Simulation summary

Q: What does rev-vdW-DF2 give for O2 coadsorbed with acac on Ir(211) (acac preadsorbed at 1.6 nm⁻²) (1.82 nm² cell, acac: acetylacetonate) (remark: this method missed its lab check on clean surfaces; an adsorbed state may be short-lived; only a state on top of the layer, and a chemisorbed one may have been missed; the layer has a lower arrangement that the search missed; the search may have missed a lower arrangement of the layer)?
A: The adsorption energy ΔE_ads (exothermic negative) is -0.19 eV.

Q: What does RPBE//rev-vdW-DF2 give for AlCl3 on the Al-terminated RuAl(100) surface with a precoverage of 2.5 EtCp per nm² (simulation cell of 1.61 nm² in the surface plane) (remark: the same calculation in rev-vdW-DF2 missed its lab check on clean surfaces; the search may have missed a lower arrangement of the layer)?
A: The adsorption energy ΔE_ads (exothermic negative) is 0.14 eV.

Q: What does r²SCAN+rVV10//rev-vdW-DF2 give for N2 on PF3/Ru(0001) at a precoverage of 2.9 PF3/nm² (simulation cell of 1.02 nm² in the surface plane) (remark: the same calculation in rev-vdW-DF2 missed its lab check on clean surfaces)?
A: The adsorption energy ΔE_ads (exothermic negative) is -0.87 eV and the change in adsorption energy relative to the clean surface (positive = weaker binding) is -0.03 eV.

Task: estimate the r²SCAN+rVV10 result for SiH2(NEt2)2 adsorbed on Ge(100)-(2×1), with one H on each dimer atom (coverage 0.39 per nm², intact) (remark: not checked against measurements).
Answer: adsorbate binding energy Eb (more negative = stronger binding) -0.61 eV

Task: estimate the ωB97M-V//r²SCAN+rVV10 result for MoCl5 adsorbed on GaN(0001), with OH on three in four of the top Ga atoms and H2O on the rest (coverage 0.95 per nm², intact) (remark: not checked against measurements; the slab has an unscreened polarization field; the surface is metastable, as it has a lower form; at best metastable, as a reacted form is lower in r2SCAN+rVV10; a bond of the surface opens).
Answer: adsorbate binding energy Eb (more negative = stronger binding) -1.68 eV

Q: What does r²SCAN+rVV10//rev-vdW-DF2 give for MoOCl4 adsorbed on Cl-precovered (7.4 nm⁻²) Si-terminated Mo3Si(110) (simulation cell of 1.35 nm² in the surface plane) (remark: the same calculation in rev-vdW-DF2 missed its lab check on clean surfaces; the layer rearranges into a higher form than its reference, and a lower one may exist)?
A: The adsorption energy ΔE_ads (exothermic negative) is -1.39 eV.

Task: estimate the r²SCAN+rVV10//rev-vdW-DF2 result for BH3 on Rh(111) with 1.3 hfac nm⁻² preadsorbed (1.57 nm² cell, hfac: hexafluoroacetylacetonate) (remark: the same calculation in rev-vdW-DF2 missed its lab check on clean surfaces; the slab's lower magnetic state isn't used).
Answer: adsorption energy ΔE_ads (exothermic negative) -3.05 eV

Task: estimate the r²SCAN+rVV10//rev-vdW-DF2 result for CoH(PF3)4 adsorbed on Si-terminated CoSi2(111) precovered with 4.7 I per nm² (1.49 nm² cell) (remark: the same calculation in rev-vdW-DF2 missed its lab check on clean surfaces).
Answer: adsorption energy ΔE_ads (exothermic negative) -0.57 eV and change in adsorption energy relative to the clean surface (positive = weaker binding) 0.04 eV